DFT results

compound; symmetry; method; result
Ba2MnNbS6; No. 225; r²SCAN+SOC; "m_orb(Mn) for M ∥ c 0.006 μ_B; m_orb(Mn) for M ∥ a 0.006 μ_B"
CaCr(CO3)2; No. 2; r²SCAN+SOC; "Cr orbital magnetic moment (spin quantization axis along [0.93 1 0.45]) -0.033 μ_B; Cr orbital magnetic moment (spin quantization axis along [1 −0.03 −0.83]) -0.011 μ_B"
MnAl3; Pmmn; r²SCAN+SOC; "m_orb(Mn) for M ∥ b 0.016 μ_B; m_orb(Mn) for M ∥ c 0.017 μ_B"
Li4AlRuO6; No. 5; r²SCAN+SOC; "Ru orbital magnetic moment (spin quantization axis along [0.30 −0.01 1]) -0.015 μ_B; Ru orbital magnetic moment (spin quantization axis along [0.28 1 0.05]) -0.009 μ_B"
KY2MnO5; No. 71; r²SCAN+SOC; m_orb(Mn) for M ∥ c -0.014 μ_B
NiRhPtAl; No. 119; r²SCAN+SOC; m_orb(Al) for M ∥ a -0.002 μ_B
Pd14PtAl; Amm2; r²SCAN+SOC; "m_orb(Pt) for M ∥ a 0.098 μ_B; m_orb(Pt) for M ∥ c 0.104 μ_B"
Ti4Co3Cu; No. 47; r²SCAN+SOC; m_orb(Cu) for M ∥ c 0.005 μ_B